Simulation summary

We ran LAK on r2SCAN geometries on an O atom (bonded to 2 In and 1 Zn; 3.50 Å from the defect) at an O vacancy holding two H (charge 0; as two H on metals; the missing O was bonded to 2 In and 2 Zn; nearest metals In at 1.9 Å, In at 2.2 Å, Zn at 2.3 Å, Zn at 2.3 Å and Ga at 3.4 Å) in low-density a-InGaZnO₄ (ρ = 5.24 g/cm³) (remark: such values missed their lab check; a learned potential made the glass) and found that its C_Q(¹⁷O) is 4.93 MHz.